We ran optB86b-vdW+SOC on Sr<sub>4</sub>BiMoH<sub>4</sub> (Cmmm) (remark: doubtful: it includes the strain energy of another functional's geometry) and found that its Sr<sub>2</sub>BiH<sub>2</sub>–Sr<sub>2</sub>MoH<sub>2</sub> mixing energy (I4/mmm endmembers as reference) is -23.05 meV/atom.